Crystal & Symmetry & Case & Theory & Remark & Result \\
\hline
Bi2FeAlO6 & P4/mmm & - & PBEsol & doubtful & ΔH$_f$ -1.63 eV atom⁻¹ \\
Ti2Nb4Ni9 & P-1 & - & r2SCAN & - & DOS within ~0.4 eV of E$_F$ 0.907 states/eV per atom; energy relative to the Cm ordering 0.437 meV per atom \\
monoclinic In$_4$HgS$_3$ & P2/c & - & PET-MAD-S 1.6 (machine-learned potential) & - & bulk modulus B 43 GPa \\
monoclinic Ni$_4$Au$_2$CuAgPb$_8$ & C2/m & at 2 gigapascals & PBEsol & - & average volume per atom 20.3 Å³ per atom \\
Ag₂BeGeSe₄ & Fmm2, No. 42 & - & MS-PBEl & doubtful: it includes the strain energy of another functional's geometry & energy relative to the I$\bar{4}$ ordering 54.69 meV per atom \\
LiNbIrAl & F-43m & - & r2SCAN & - & ΔH$_f$ -0.75 eV atom⁻¹ \\
Au3Sc3S3Te2Se & Cm & - & HSE06 & - & conduction-band effective mass 0.50 mₑ \\
Pt4Cu5Al3 & P3m1 & on the lattice of Ag4Cu5Al3 & HSE06 & - & computed VBM–CBM gap 0.00 eV \\
Hf3B4 & Immm & at 5 GPa & PBEsol & doubtful: the average over energy may be far from the value at the Fermi level itself, and can even change the other way & DOS within ~0.2 eV of E$_F$ 0.384 states/eV per atom \\
monoclinic VBr$_3$ & C2/m & lattice fixed to that of VCl$_3$ & rVV10 & - & net magnetization 0.50 μ_B/atom \\
rhombohedral MnFe$_3$Si$_4$ & R3 & (0001)-plane biaxial strain: +1.6%, cell clamped out of plane & MACE-MPA-0 (machine-learned potential) & - & strain energy per atom 6.797 meV per atom; mean in-plane normal stress in the tension-positive convention 5.931 GPa \\
monoclinic KSbF$_4$ & C2 & - & PBEsol & - & frequency of the lowest Γ-point optical mode (negative values denote imaginary frequencies) 56.76 cm⁻¹; average high-frequency dielectric constant 2.473; n$_{avg}$ (long-wavelength limit, mean over directions) 1.573 \\
cubic LiYCu$_4$ & F$\bar{4}$3m & - & PET-MAD-S 1.6 (machine-learned potential) & - & average volume per atom 14.7 Å³ per atom \\
tetragonal TiNbN$_2$ & P4/mmm & +0.8% isotropic strain within the (001) plane & r2SCAN & - & DOS within ~0.2 eV of E$_F$ 0.465 states/eV per atom; mean magnitude of the group velocity on the Fermi surface 7.919 10⁵ m/s; mean in-plane normal stress in the tension-positive convention 5.379 GPa \\
monoclinic Ti$_3$Sn$_2$N$_5$ & C2/m & -1% isotropic strain within the (010) plane & r2SCAN & - & maximum distance from Sn to its first-shell neighbors 2.312 Å; relative change in the (010) interplanar spacing 0.328 % \\
orthorhombic InSc$_3$N$_4$ & Imm2 & - & GAM & - & average volume per atom 14.2 Å³ per atom \\